DFT results

Within r2SCAN+rVV10, (Y, Sc)-codoped HfO2 in the antipolar Pbca structure (3.12% and 3.12% cation substitution, respectively, with compensating vacancies at 1.56% of O sites) (fully relaxed, single Hf30YScO63 SQS) is found to have a volume per cation site of 33.12 Å³.

Within r2SCAN+rVV10, an F atom (in F5W; bonded to W, and to Hf of the surface; F-W 2.11 Å, F-surface Hf 2.09 Å) of the adsorbed product of the step O-H* + WF6 → O-WF5* + HF on hydroxyl-covered monoclinic HfO2(-111) with OH densities of 2.3 nm⁻² (terminal) and 2.3 nm⁻² (bridging) (adsorbed at a surface density of 0.76 × 10¹⁴ per cm²) (remark: the product may have lower forms) is found to have a height above the adsorbate-free surface's top heavy atom of 0.0 Å.

Within RPBE on r2SCAN geometries, Mo replacing Au at the peak of the γ-surface path for a 1/6[11-2] displacement on (111) in Au in Fm-3m, #225 (remark: not checked against measurements) is found to have a segregation energy (on the site nearest the fault plane, negative if bound) of 0.099 eV and a segregation energy (on the lowest site near the fault, negative if bound) of 0.006 eV.

The reaction O-SiHCl2* + H → O-SiHCl* + HCl (ligand's removal by a hydrogen atom; following O-H* + SiHCl3 → O-SiHCl2* + HCl; the grafted Si is bonded to one O of the surface) on α-cristobalite SiO2(101) at a hydroxyl coverage of 4.9 nm⁻² (one OH per silanol Si) (A_cell = 1.63 nm²) was studied in r2SCAN+rVV10, where its zero-point correction to the activation barrier (from the adsorbed state) equals 0.02 eV, its zero-point correction to the transition-state energy (relative to the separated reactants) equals 0.05 eV and its zero-point correction to the reaction energy (from the separated reactants to the separated products) equals 0.10 eV.

Within RPBE//PBE0-D3(BJ), the gas-phase reaction Ru(acac)2(CO)2 → Ru(acac)(CO)2 + acac (acac: acetylacetonate) (remark: not checked against measurements) is found to have a reaction enthalpy at 298 K of 241.5 kJ/mol.

Within scalar-relativistic r2SCAN, an isolated pair of neutral Ar and Cd atoms (lowest electronic state found) (remark: the basis may hold a barely bound electron too tightly) is found to have a highest occupied orbital energy (0.45 Å apart) of -0.72 eV.

gas-phase ligand exchange between SiH2I2 and AlH3 to form SiH3I and AlH2I was studied in ωB97X-D3(BJ), where its Si-I distance (reacting bond in the first reactant) equals 2.41 Å, its Si-I Mayer bond order (reacting bond in the first reactant) equals 1.18, its Hirshfeld charge on the Si in the first reactant equals 0.24 e, its Al-H distance (reacting bond in the second reactant) equals 1.59 Å, its Al-H Mayer bond order (reacting bond in the second reactant) equals 0.95 and its Hirshfeld charge on the Al in the second reactant equals 0.49 e.

Within LAK on r2SCAN geometries, an In atom (neighbours O at 2.07, 2.07, 2.13, 2.22, 2.40 and 2.47 Å; nearest metal Ga at 3.11 Å; 4.64 Å from the defect) at an O vacancy (charge +1; the missing O was bonded to 1 In and 2 Ga; nearest metals Ga at 1.6 Å, Ga at 2.8 Å, In at 2.8 Å, In at 2.9 Å and Zn at 3.2 Å) in amorphous In-Ga-Zn oxide (In:Ga:Zn = 1:2:1) (remark: not checked against measurements; a learned potential made the glass; the isotropic part lacks core polarization; this form is never the stable one in HSE06) is found to have an isotropic ¹¹⁵In hyperfine coupling of 119 MHz, a principal ¹¹⁵In hyperfine value (smallest in size) of 118 MHz, a principal ¹¹⁵In hyperfine value (middle in size) of 118 MHz and a principal ¹¹⁵In hyperfine value (largest in size) of 120 MHz.

gaseous Hf(OEt)2 (name: diethoxohafnium) was studied in binary-encounter-Bethe (BEB) theory on Hartree-Fock orbitals with an ωB97M-V threshold (remark: not checked against measurements; Hartree-Fock's electronic state may differ from DFT's), where its peak total electron-impact ionization cross section equals 18.5 Å² and its electron energy at the peak of the ionization cross section equals 74 eV.

An O atom (bonded to 3 In and 1 Zn; 3.81 Å from the defect) at an O vacancy holding one H (charge +1; as H on metal; the missing O was bonded to 1 In, 1 Ga and 1 Zn; nearest metals Ga at 1.6 Å, In at 2.1 Å, Zn at 2.4 Å, Zn at 3.2 Å and Zn at 3.3 Å) in a-InGaZnO (In:Ga:Zn = 1:1:2) was studied in r2SCAN (remark: not checked against measurements; a learned potential made the glass; without the cell's charged background, about 0.2 eV higher per unit of positive charge; with the core hole its sign may differ), where its initial-state O 1s binding-energy shift (relative to its element's mean in the defect-free film) equals -0.02 eV and its initial-state O 1s binding-energy shift (relative to the same atom without the defect) equals 0.18 eV.

the He + Si system (two neutral atoms in free space) (lowest-energy electronic solution found, vs. two non-interacting atoms) was studied in scalar-relativistic CCSD(T) (remark: not checked against measurements), where its interaction energy (1.2 Å apart) equals 3.694 eV, its interaction energy (1.3 Å apart) equals 2.511 eV, its interaction energy (1.4 Å apart) equals 1.768 eV, its interaction energy (1.5 Å apart) equals 1.281 eV, its interaction energy (1.6 Å apart) equals 0.945 eV and its interaction energy (1.8 Å apart) equals 0.522 eV.

Within r2SCAN+rVV10, trivalent Si center back-bonded to two Si atoms and one O atom near the Si(001)/HfSiO4 interface (0.6 Å into the Si from interface 2, the lower (001) face of Si against HfSiO4, total charge 0, reaction: Si• + H2 → Si-H + H) (remark: one path at one site in one model; the released atom ends up bonded, not free; the same calculation in HSE06 missed its lab check) is found to have a forward barrier of 0.74 eV, a reverse barrier of 1.09 eV and a reaction energy (final less initial state) of -0.34 eV.

Within B2GP-PLYP-D3(BJ)//ωB97X-D3(BJ), the gas-phase dissociative electron attachment e⁻ + IrMeCl2 → IrMeCl + Cl⁻ (remark: not checked against measurements; a ground state's spin is unsure) is found to have a thermochemical threshold energy at 0 K of 0.10 eV.

An inhibitor layer of methanesulfonic acid (bound by MeSO3H → CH3SO3* + ½ H2) on clean Ru(0001) (in-plane cell area 1.57 nm²) was studied in optB88-vdW//r2SCAN+rVV10 (remark: r2SCAN+rVV10 missed its lab check on layers' densities and losses), where its reaction energy per added molecule (from 3.8 to 4.4 per nm²) equals -1.95 eV, its reaction energy per added molecule (from 4.4 to 5.1 per nm²) equals -1.80 eV, its reaction energy per added molecule (from 5.1 to 5.7 per nm²) equals -1.17 eV and its reaction energy per added molecule (from 5.7 to 6.3 per nm²) equals 0.82 eV.

Within r2SCAN with semicore states, an O atom (bonded to 2 In and 1 Ga at 1.87 to 2.32 Å) in a-InGaZnO (In:Ga:Zn = 4:2:3) (defect-free quenched configuration #1) (remark: such values missed their lab check; a learned potential made the glass) is found to have a quadrupole coupling C_Q of ¹⁷O of 5.06 MHz.

The ligand transfer F* + SiCl3(CH3) → Cl* + SiFCl2(CH3), which hands Cl to a top Al atom (originally bonded to 3 O and 3 F) on fluorinated α-Al2O3(0001), with 15.3 F per nm² (1.37 nm² cell) was studied in r2SCAN+rVV10 (remark: not checked against measurements; a surface atom is also pulled from its site; the product has a lower form), where its reaction energy (from the separated reactants to the separated products) equals 2.35 eV and its desorption energy of the gaseous product equals 0.63 eV.